Computed values

Compound  Symmetry  Method  Formation energy per atom [eV atom⁻¹]
Cr₃Hf₄  I4/mmm  PET-OMat-S (machine-learned potential)  0.2